Calculated properties

At the r²SCAN level, Ba2P2Se6 in P21/c, no. 14 shows a density of 4.54 g cm⁻³, a formation energy with respect to competing phases of -71 meV atom⁻¹ and an E_coh of 3.81 eV atom⁻¹.

According to r²SCAN, CaIn5O8 in R-3m, no. 166 has a current spin polarization P (majority minus minority) of 0.00 %, a lowest plasma frequency ωp along any direction of 2.96 eV, a largest principal plasma frequency of 3.18 eV, a bulk resistivity times mean free path, ρ0λ of 43.1 10⁻¹⁶ Ω m², a ρ × λ (best axis) of 40.4 10⁻¹⁶ Ω m² and a ρ × λ (worst-case axis) of 44.5 10⁻¹⁶ Ω m².

At the r2SCANh level, ZnAlON in Pca21 shows an optical permittivity ε_opt of 3.93, a lowest zone-centre optical mode frequency of 129 cm^-1 and a highest phonon frequency at Γ with the non-analytical term correction of 860 cm^-1.

According to HSE, double perovskite Ba2InTaO6 (temperature: 300) has a κL along c at 300 K (HSE06, phonon BTE) of 5.56 W m-1 K-1.

At the r²SCAN level, the (011) facet of Ba3Ag3Zn in Cmcm, no. 63 (remark: perhaps lowered by a distortion) shows a specific surface energy of 0.48 J/m^2.

At the r2SCAN+rVV10, with independent particles level, PmMgIn2 in P4/mmm shows an Im(ñ) of the film at 193 nm of 2.28, a n_film(193 nm) of 0.79 and an absorber thickness for OD = 3 at λ = 193 nm of 50 nm.

According to r2SCAN+rVV10, for the best-conducting or the mean polarisation, Ca2Ni2Cu in Cmce, no. 64 has a first plasmon energy Ep (best-conducting or mean polarisation) of 7.92 eV.

According to r²SCAN, the (11-2) surface of Hf4CuSi4 in C2/m has a work function φ of 4.41 eV.